[PBEsol on HSE06 geometries] aluminium nitride, defect pair of oxygen replacing nitrogen and titanium replacing aluminum, charge +1, spin 1/2, about Cs symmetry, nucleus: Al with 4 N at 1.87 to 1.91 Å, 2.98 Å from the atom with the most spin, mean of 2 alike: ²⁷Al quadrupolar coupling constant = 4.21 MHz, N↑ − N↓ in the atom's Voronoi cell = 0.004 electrons
[PBE0-D3(BJ)//ωB97X-D3(BJ)] B(CH3)3 + SiH3N(CH3)2 → B(CH3)2(N(CH3)2) + SiH3CH3 (ligand exchange, gas phase) (remark: not checked against measurements): activation enthalpy ΔH‡ at 298 K for the singlet pathway from isolated reactants = 75.3 kJ/mol
[RPBE//rev-vdW-DF2] *N2H4 → *NH2NH + *H over Rh(100): activation barrier relative to the adsorbed reactant = 0.87 eV, apparent activation energy relative to the gas-phase reactant = 0.11 eV
[r2SCAN meta-GGA] hafnium disilicide [No. 63], defect pair of the carbon interstitial and a hafnium vacancy (remark: not checked against measurements): E_f − E_f,min for C sites, Hf-rich limit bounded by zero native defect formation energy = 1.80 eV, E_f − E_f,min for C sites, Si-rich limit bounded by zero native defect formation energy = 0.00 eV, relative formation energy of C (most stable site = 0) at chemical potentials midway between the two limits = 0.42 eV